Simulation summary

## adsorbed CH<sub>3</sub>CH<sub>2</sub>CH<sub>3</sub> on Rh(211)
detailed balance with unit sticking on optB88-vdW//rev-vdW-DF2 results
remark: the same calculation in rev-vdW-DF2 missed its lab check on binding energies
log10(k<sub>d</sub>/s⁻¹) for desorption at 200 °C: 10.1
log10(k<sub>d</sub>/s⁻¹) for desorption at 300 °C: 11.0
log10(k<sub>d</sub>/s⁻¹) for desorption at 400 °C: 11.6